First-principles data

Compound; Space group; Functional; Theoretical band-gap energy [eV]; measured
CuAlSnS4; I-4; DFT-HSE06; 2.43; -
B3 ZnO; -; DFT-HSE06; 2.22; band gap 3.27 eV (zinc blende)